{"formula": "NiAuMgZn", "sg": "P4/mmm", "case": "1 + 1 superlattice", "xc": "DFT-LDA", "average DOS within approximately ±0.4 eV of the Fermi level [states/eV per atom]": 0.436}